tetragonal ScLa2Y (P4/mmm, No. 123) by DFT (PBEsol) => heat of formation 0.08 eV atom⁻¹
orthorhombic Cs2AuCl (Cmcm, No. 63) by hybrid DFT (HSE06) => heat of formation -1.17 eV atom⁻¹
orthorhombic PtPd5GeSi2 (Amm2, No. 38) by MACE-MPA-0 (machine-learned potential) => heat of formation -0.62 eV atom⁻¹
rhombohedral Na2B2ZrO6 (R-3m, No. 166) by MACE-MPA-0 (machine-learned potential) => heat of formation -2.69 eV atom⁻¹
cubic MgScAgNi (F-43m, No. 216) by PET-OMat-S (machine-learned potential) => heat of formation -0.27 eV atom⁻¹
orthorhombic Cd2Hg2SeTe3 (Pmm2, No. 25) by MS2 (remark: doubtful: it includes the strain energy of another functional's geometry) => heat of formation -0.31 eV atom⁻¹
trigonal Si3C (P-3m1, No. 164) by TM => heat of formation 0.24 eV atom⁻¹
rhombohedral AgAl4Si (R-3m, No. 166) by DFT (r2SCAN) => heat of formation 0.06 eV atom⁻¹
tetragonal Hf2ZnIn (P4/mmm, No. 123) by PET-MAD-S 1.6 (machine-learned potential) => heat of formation -0.24 eV atom⁻¹
CaNi2AgZn2 (P-3m1) by MACE-MPA-0 (machine-learned potential) => heat of formation -0.13 eV atom⁻¹
tetragonal PdNi2Ga (P4/mmm, No. 123) by r2SCAN+rVV10 => heat of formation -0.31 eV atom⁻¹
trigonal NaGeSb (P3m1, No. 156) by RPA@r2SCAN => heat of formation -0.23 eV atom⁻¹